We ran LAK on r2SCAN geometries on an O atom (bonded to 4 In at 2.02 to 2.23 Å) in amorphous In-Ga-Zn-O (In:Ga:Zn = 5:1:3) (pristine, quenched model 5) (remark: such values missed their lab check; a learned potential made the glass) and found that its ¹⁷O quadrupolar coupling constant C_Q is -2.12 MHz. We ran harmonic transition-state theory on r2SCAN+rVV10//rev-vdW-DF2 on SiI3N(C(CH3)(NCH3))(CH3)(ads) → SiI2N(C(CH3)(NCH3))(CH3)(ads) + I(ads) on NiSi(010) with Ni/Si termination (axes b < a < c) (remark: the same calculation in rev-vdW-DF2 missed its lab check on barriers) and found that its log10 kb (s⁻¹ per site, unit coverages) at 300 °C is -5.1 and its log10 of the fraction of gas-phase collisions with the surface that lead to reaction at 300 °C is 0.0.